Zr5Te4 (space group I4/m) | r2SCAN meta-GGA | E_f -0.97 eV per atom
MgCoO₃(101̄1) slab (space group R3̄, rhombohedral), thickness t = 8.1 Å | HISS | maximum spin magnetic moment on a single atom 2.214 μ_B